{"compound": "ordered MoSe0.5Te1.5", "space_group": "Pmn21", "system": "ultrathin sheet, number of layers: 2", "method": "HSE06", "calculated Eg [eV]": 1.3}
{"compound": "ordered In0.6Ga0.4N", "space_group": "Cm", "method": "PET-OMAD-S (machine-learned potential)", "formation energy from the elements [eV per atom]": -0.2}
{"compound": "IrInBi", "space_group": "F-43m", "system": "(110) surface, 6.8 Å film", "method": "PBEsol", "DOS near EF (about ±0.2 eV) [states/eV per atom]": 0.653}
{"compound": "CdZnO2", "space_group": "P3m1", "system": "(11-20) surface, 3.4 Å film", "method": "PBE", "E_vac − E_CBM [eV]": 4.4}
{"compound": "Al5GaN6", "space_group": "P31m", "system": "carbon replacing nitrogen (site 2 of 3), x_C = 16.7%", "method": "PBE", "calculated largest spacing between adjacent energy levels near the Fermi level [eV]": 2.938, "calculated E_gap (HOMO-LUMO) [eV]": 0.000}
{"compound": "CaScPt4", "space_group": "F-43m", "method": "SCAN", "DOS near EF (about ±0.4 eV) [states/eV per atom]": 0.648}
{"compound": "ordered Mg0.5Cd0.5SnO3", "space_group": "Cm", "system": "neutral oxygen vacancy (site 2 of 6), vs. pure elements, 30 atoms/cell", "method": "PBE", "E_f [eV]": 3.2}
{"compound": "CaSnF2I2", "space_group": "P4mm", "method": "HSE06@PBE", "calculated Eg [eV]": 2.9}
{"compound": "ordered Ti0.5Zr0.5SSe", "space_group": "P-3m1", "method": "LDA", "DOS near EF (about ±0.4 eV) [states/eV per atom]": 0.273}
{"compound": "Sr2TiSnO6", "space_group": "Fm-3m", "method": "SevenNet-l3i5 (machine-learned potential)", "formation energy from the elements [eV per atom]": -2.7}
{"compound": "ordered Zr0.5Hf0.5TaN", "space_group": "P4mm", "system": "neutral tantalum-on-hafnium antisite, vs. pure elements, 24 atoms/cell", "method": "PET-MAD-S 1.6 (machine-learned potential)", "E_f [eV]": 0.2}
{"compound": "Al3AsSb2", "space_group": "P-4m2", "system": "neutral hydrogen interstitial, vs. pure elements, 24 atoms/cell", "method": "LAK", "remark": "doubtful: it includes the strain energy of another functional's geometry", "E_f [eV]": 1.9}
{"compound": "GaAlAsSb", "space_group": "P3m1", "system": "(11-20) surface, 8.5 Å film", "method": "SevenNet-0 (machine-learned potential)", "specific surface energy [J/m2]": 0.4}
{"compound": "alpha-SnO", "space_group": "P4/nmm", "system": "sheet, 1 layer", "method": "rev-vdW-DF2", "calculated direct gap Eg,dir [eV]": 3.117, "expt.": "bulk SnO (P4/nmm): smallest direct gap = 2.27 eV"}
{"compound": "WMo2S2Se4", "space_group": "Cm", "system": "ultrathin sheet, number of layers: 2", "method": "PBE+D3(BJ)", "nearest-neighbor distance averaged over all atoms [Å]": 2.471, "z_max − z_min of the atomic positions [Å]": 9.668, "mean layer spacing [Å]": 6.282}
{"compound": "LaY7O8H8", "space_group": "P4mm", "method": "PBE0@PBE", "calculated Eg [eV]": 3.9}